Computed values

Cr2IBr5, 2D form | DFT (PBEsol) (remark: doubtful: the cell and its end members may not have kept one structure) | mixing enthalpy ΔH_mix with respect to CrI3 and CrBr3 in the same 2D structure: 4.133 meV/atom